First-principles data

According to HSE06@PBE, the (0 1 0) facet of Ga5P4As (space group Cm) (7.8 Å thin film) has an ionisation energy of 5.72 eV. At the DFT (r2SCAN) level, a neutral W vacancy (VW) in NbWAlC (space group P6_3mc) (32 atoms/cell) shows an average outward displacement of the defect's nearest neighbors of -0.034 Å and a largest host-atom relaxation distance of 0.081 Å. According to WC, the (0001) surface of Li3Ag (space group P63/mmc) (4.6 Å film) has a calculated E_gap of 0.00 eV. At the PET-OMAD-S+D3(BJ) (machine-learned potential) level, Zn3Se2S (space group Imm2) shows an enthalpy of mixing ΔH_mix from the F-43m end members ZnSe and ZnS of 4.384 meV per atom. According to optB88-vdW, the (1 0 0) facet of WMoSi4 (space group C2/m) (7.8 Å thin film) has a work function Φ of 4.60 eV. At the DFT-PBE level, AlInGaSb3 (space group P1) shows a formation energy of -0.13 eV per atom. According to PBE+D3(BJ), TaMoS4 (space group C2/m) has an average interlayer distance d of 5.960 Å. According to PBE+D3(BJ), a sheet of 2H-SnS2 (space group P-3m1) (2 layers) has a cleaving energy of 0.33 J/m2. At the AM05 level, GaInSb2 (space group P3m1) (remark: doubtful) shows a density of states within about 0.2 eV of the Fermi energy of 0.020 states/eV per atom. According to PET-OMat-S (machine-learned potential), the (11-20) facet of Ti2ZrCN2 (space group P3m1) (9.3 Å thin film) has a specific surface energy of 2.62 J/m2. According to DFT (r2SCAN), the (11-20) facet of Sc2OSeTe (space group R3m) (5.5 Å thin film) has an electron affinity (EA) of 3.61 eV. According to DFT (LDA), the (1 1 1) facet of C (carbon) (space group Fd-3m) (slab thickness 10.3 Å, H-passivated) has an electron affinity (EA) of 1.04 eV.